Simulation summary

With PBE0-D3(BJ)/SMD//B3LYP-D4, we obtain for HF attack on a SiF3-OSiH3 cluster representing SiO2 with Si–O bond rupture in aqueous medium (6 further explicit waters, etchant at 1 mol/L, associative path) (remark: this method missed its lab check; in ωB97M-V/SMD it lies below a neighboring minimum, so is no barrier from that side) a Gibbs energy of the third transition state relative to the separated reactants (H transfer, 25 °C) of 0.6 kJ/mol. With HSE06, we obtain for C on Al's site next to Zn on Al's site in alpha-Al2O3 in R-3c (in its lowest form at each charge) (remark: the supercell may bias an open shell's anisotropy; not checked against measurements) a lowest principal value of the elastic dipole (positive if it expands the crystal) (charge -1, Fermi level at the valence band top) of 6.0 eV, a middle principal value of the elastic dipole (positive if it expands the crystal) (charge -1, Fermi level at the valence band top) of 8.1 eV and a highest principal value of the elastic dipole (positive if it expands the crystal) (charge -1, Fermi level at the valence band top) of 10.6 eV. Calculations on ZrSSe(S-Zr-Se)/SnSe2, halfway between AbC AbC and AbC BcA, ZrSSe on top and its atoms listed from the bottom (sites lettered from the bottom, anions in capitals, strained to a common lattice) with HSE06-D3(BJ) on r²SCAN+rVV10 geometries (remark: not checked against measurements) yield an electrostatic potential step (vacuum above minus below) of -70.3 mV. Calculations on a pair made of a vacant Al site and B incorporated on the Al sublattice (VAl–BAl) in w-aluminum nitride (charge -1, spin 1, about C1 symmetry, nucleus: Al with 4 N at 1.87 to 1.93 Å, 4.55 Å from the atom with the most spin) with PBEsol on HSE06 geometries yield a quadrupole coupling eQVzz/h of ²⁷Al of 5.94 MHz and a net spin on the atom (in its Voronoi cell) of -0.001 electrons. Calculations on an O atom (bonded to 2 In and 2 Zn; 3.33 Å from the defect) at an O vacancy (charge 0; the missing O was bonded to 4 Zn; nearest metals Zn at 1.6 Å, Zn at 1.6 Å, Zn at 1.7 Å, Zn at 2.1 Å and Ga at 3.5 Å) in amorphous In-Ga-Zn oxide (In:Ga:Zn = 5:1:6) with r²SCAN (remark: such values missed their lab check; a learned potential made the glass) yield a quadrupole coupling C_Q of ¹⁷O of -1.96 MHz and a field-gradient asymmetry η of 0.44. Calculations on migration of atomic sulfur out toward the stepped (211) face of iridium (1.4 S atoms/nm², from its most stable site up to 2.15 Å deep to that on the surface) with RPBE + harmonic transition-state theory on rescaled rev-vdW-DF2 geometries and vibrations (remark: not checked against measurements; a host atom moved far off its site; the saddle leads to a state with a displaced host atom) yield a log10 of the rate constant in s⁻¹ (200 °C) of 11.6, a log10 of the rate constant in s⁻¹ (300 °C) of 11.9 and a log10 of the rate constant in s⁻¹ (400 °C) of 12.1. Calculations on Zr at the Σ5 (001) twist grain boundary in bcc Mo (one solute atom per 0.99 nm²) with PBEsol (remark: the same calculation in r2SCAN missed its lab check) yield a segregation energy from a substitutional site in bulk Mo (negative if bound) (most stable site) of -0.53 eV. With transition-state theory with Eckart tunneling on r²SCAN-D4//ωB97X-D3(BJ), we obtain for the gas-phase abstraction CrO2Cl2 + CH3 → CrO2Cl + CH3Cl (remark: not checked against measurements) a log10 of the rate constant in cm³ molecule⁻¹ s⁻¹ (100 °C, high-pressure limit) of -10.6, a log10 of the rate constant in cm³ molecule⁻¹ s⁻¹ (200 °C, high-pressure limit) of -10.9, a log10 of the rate constant in cm³ molecule⁻¹ s⁻¹ (300 °C, high-pressure limit) of -11.0 and a log10 of the rate constant in cm³ molecule⁻¹ s⁻¹ (400 °C, high-pressure limit) of -11.1. With rev-vdW-DF2, we obtain for CH3CH2CH2CH* on Al/Cu-terminated θ-CuAl2(101) a shortest bond from adsorbate C to surface Al of 2.05 Å, a shortest bond from adsorbate C to surface Cu of 2.08 Å and a longest C-C bond length within the adsorbate of 1.54 Å. Calculations on the oxidation by aqueous H2O2 of the Si–Si bond in silicon modeled as a SiH2(SiH3)–SiH3 cluster (4 further explicit waters, etchant at 1 mol/L, multistep oxidation) with r²SCAN-D4/SMD//B3LYP-D4 (remark: this method missed its lab check) yield a Gibbs energy of the reactant complex relative to the separated reactants (25 °C) of 28.3 kJ/mol, a Gibbs energy of the intermediate relative to the separated reactants (with the bond whole, 25 °C) of 81.2 kJ/mol, a Gibbs energy of the second transition state relative to the separated reactants (Si-O forms, Si-Si breaks and O-O breaks, 25 °C) of 85.3 kJ/mol and a Gibbs energy of the product complex relative to the separated reactants (25 °C) of -454.2 kJ/mol. Calculations on an O atom (neighbours Ga at 1.90 Å (which has 4 O), Ga at 1.93 Å (4 O), Ga at 1.97 Å (4 O); 1.5 Å from the defect) at an O vacancy (charge +2; the missing O was bonded to 3 Ga; nearest metals Ga at 1.4 Å, Ga at 2.2 Å, Ga at 2.4 Å, Ga at 3.4 Å and Ga at 3.5 Å) in a-In-Ga-O (cation ratio In:Ga = 1:5) (1 eV broadening, energy scale calibrated to ZnO's measured peak) with r²SCAN with half a core hole (remark: not checked against measurements; a learned potential made the glass; the structure isn't a minimum in HSE06; includes a lasting rearrangement of the glass) yield a peak cross-section of the O K-edge absorption (1st of 2 peaks) of 1.35 Mb and a peak cross-section of the O K-edge absorption (2nd of 2 peaks) of 0.44 Mb. Calculations on an O atom (bonded to 1 In and 2 Ga at 1.87 to 2.07 Å) in amorphous In-Ga-Zn-O (In:Ga:Zn = 10:1:1) (defect-free, quenched sample 6) with r²SCAN (remark: such values missed their lab check; a learned potential made the glass) yield a quadrupole coupling C_Q of ¹⁷O of 5.85 MHz and a field-gradient asymmetry η of 0.29. Calculations on a pair made of a vacant O site and F incorporated on the O sublattice (VO–FO) in zirconium silicate (ZrSiO4) in I41/amd (charge -2, spin 1/2, about Cs symmetry, nucleus: O with 1 Si at 1.73 Å and 2 Zr at 2.10 to 2.23 Å, 3.89 Å from the atom with the most spin, mean of 2 alike) with PBEsol on HSE06 geometries yield an isotropic ¹⁷O hyperfine coupling a of -20.9 MHz, an axial ¹⁷O hyperfine coupling b (A∥ = a + 2b) of -0.93 MHz, a quadrupole coupling eQVzz/h of ¹⁷O of -2.62 MHz and a net spin on the atom (in its Voronoi cell) of 0.011 electrons. With PBEsol ΔSCF on r²SCAN+rVV10 geometries, we obtain for a C atom (in C2H8NSi; bonded to 3 H and C) of the adsorbed product of the step O-SiH2(NEt2)* → O-SiH2(NHEt)* + CH2=CH2 (earlier: SiH2(NEt2)2 binds at O-H and loses NEt2 as HNEt2) on OH-terminated amorphous SiO2 (4.1 OH nm⁻²) (coverage 0.69 per nm²) (remark: not checked against measurements; one small patch, and a learned potential made the glass; the surface is metastable, as it has a lower form; the product may have lower forms) a core-level C 1s binding-energy shift (relative to C bonded to 3 H and C in gaseous SiH2(NEt2)2) of -0.12 eV. Calculations on Ba incorporated on the Ca sublattice (BaCa) in calcium fluoride (CaF2) in Fm-3m with DD-RSH-CAM (remark: this charge state isn't settled) yield a distance from the Ba atom to its nearest neighbour, F (charge -3) of 2.61 Å and a displacement of the Ba atom from the lattice site (charge -3) of 0.11 Å. Calculations on an O atom (bonded to 3 In and 1 Ga; to 2 In and 1 Ga without the defect; 3.31 Å from the defect) at an O vacancy holding one H (charge -1; as H on metal; the missing O was bonded to 2 In and 1 Ga; nearest metals In at 1.9 Å, In at 2.0 Å, Ga at 2.8 Å, In at 3.4 Å and In at 3.4 Å) in a-In-Ga-O (cation ratio In:Ga = 2:1) with r²SCAN (remark: such values missed their lab check; a learned potential made the glass; it may ionize in a larger cell; metals trap two of the electrons, and in HSE06 such forms are almost never as stable as charge +1; includes a lasting rearrangement of the glass) yield a quadrupole coupling C_Q of ¹⁷O of -4.50 MHz and a field-gradient asymmetry η of 0.71. Calculations on H interstitial in 3:1:2 (In:Si:Zn) amorphous In-Si-Zn oxide (145-atom sample no. 2) with DD-PBE0 (remark: a learned potential made the glass; the activation energy is too high, to judge by measurements on In-Ga-Zn oxides) yield a long-range migration barrier from the deepest site (charge +1) of 1.44 eV. With r²SCAN on r²SCAN+rVV10 geometries, we obtain for one Kr atom in vitreous InGaZnO4 (at one cell's bottleneck, centred 0.84 Å from the nearest atom of the undisturbed glass, closest contact Kr to Zn 2.53 Å) (remark: not checked against measurements; a learned potential made the glass; bonds of the glass change; the gas only turns or shifts at the saddle; one of the path's saddles is unconfirmed, so the barrier may be too low; a lower path may be missing) a barrier to permeation (highest point of the easiest path through the glass, relative to the free gas) of 5.43 eV and a barrier to diffusion (highest point of the easiest path through the glass, relative to the lowest site) of 2.84 eV. Calculations on gaseous MnCp(CO)(SMe2)⁻ (quartet, in loosely held pieces, anion of: carbonyl(cyclopentadienyl)(dimethyl sulfide)manganese) with ωB97X-D3(BJ) (remark: a ground state's spin is unsure) yield a zero-point energy of 4.552 eV. With G0W0@ωB97X-D3(BJ)//ωB97X-D3(BJ), we obtain for gaseous Pd(OH)(dmap) (name: (1-dimethylamino-2-propoxo)(hydroxo)palladium) (remark: not checked against measurements) a binding energy of occupied level 7 (counted from the highest, with levels of like energy grouped) of 11.6 eV, a binding energy of occupied level 8 (counted from the highest, with levels of like energy grouped) of 12.4 eV, a binding energy of occupied level 9 (counted from the highest, with levels of like energy grouped) of 13.0 eV, a binding energy of occupied level 10 (counted from the highest, with levels of like energy grouped) of 13.7 eV, a binding energy of occupied level 11 (counted from the highest, with levels of like energy grouped) of 14.1 eV and a binding energy of occupied level 12 (counted from the highest, with levels of like energy grouped) of 14.4 eV. Calculations on an In atom (with a share of the trapped electrons; neighbours O at 2.05, 2.19 and 2.27 Å; nearest metal In at 2.91 Å; 1.8 Å from the defect) at an O vacancy with one H 2.5 Å away (charge -1; as H on metal; the missing O was bonded to 2 In, 1 Ga and 1 Zn; the metals nearest to the vacant site are In at 1.8 Å, In at 1.9 Å, Ga at 2.3 Å, Zn at 2.5 Å and Zn at 3.7 Å) in amorphous In-Ga-Zn-O (In:Ga:Zn = 1:3:2) with r²SCAN (remark: such values missed their lab check, which had only other elements; a learned potential made the glass; metals trap two of the electrons, and in HSE06 such forms are almost never as stable as charge +1) yield a quadrupole coupling C_Q of ¹¹⁵In of -364 MHz and a field-gradient asymmetry η of 0.69. Calculations on an O atom (bonded to 3 In and 1 Zn at 2.07 to 2.32 Å) in amorphous In-Ga-Zn-O (In:Ga:Zn = 3:1:1) (defect-free, quenched sample 7) with HSE06 on r²SCAN geometries (remark: such values missed their lab check; a learned potential made the glass) yield a quadrupole coupling C_Q of ¹⁷O of 2.45 MHz. Calculations on an O vacancy with added H near the interface of HfO2 on Si(001) (1.1 Å into the amorphous HfO2 from interface 1, the upper (001) face of Si against HfO2) with HISS (remark: one site in one model; a metastable level in HSE06; includes a wider rearrangement of the stack; its depth differs with its charge; the same calculation in HSE06 missed its lab check) yield a transition level above valence band of Si (0/-1) of 0.88 eV. Calculations on the aqueous oxidation of the Si-Si bond of SiH(SiH3)2-SiH3 (a cluster model of silicon) by H2O2 (4 further explicit waters, etchant at 1 mol/L, multistep oxidation) with ωB97M-V/SMD//B3LYP-D4 (remark: this method missed its lab check) yield a gas-phase electronic part of the Gibbs energy barrier at 25 °C of 84.8 kJ/mol, a continuum solvation part of the Gibbs energy barrier at 25 °C of -7.2 kJ/mol, a zero-point part of the Gibbs energy barrier at 25 °C of 1.8 kJ/mol, a thermal enthalpy part of the Gibbs energy barrier at 25 °C of -2.4 kJ/mol and an entropic (-TΔS) part of the Gibbs energy barrier at 25 °C of 57.8 kJ/mol.